Simulation summary

crystal; space group; method; reflectance at a wavelength of 450 nm [%]; reflectance at a wavelength of 550 nm [%]; reflectance at a wavelength of 633 nm [%]; reflectance at a wavelength of 650 nm [%]
YRuIrGe2; I-4m2; DFT (r2SCAN); 40; 45; 46; 46
Zr₈O₂N₃; C2/m; DFT (r2SCAN); 44; 45; 49; 50
Sr2PdRhN2; Pmmm; DFT (r2SCAN); 32; 27; 41; 44
HfPdAgAl; F-43m; DFT (r2SCAN); 39; 40; 53; 55
LaMg₈Ir₄; I4/mmm; DFT (r2SCAN); 46; 49; 47; 48
Ta6CoAs2; P-62m; DFT (r2SCAN); 50; 54; 54; 55
Ti₃RhIr₂; Cmmm; DFT (r2SCAN); 53; 54; 54; 54
CaAu₆Al; P4/mmm; DFT (r2SCAN); 51; 68; 77; 77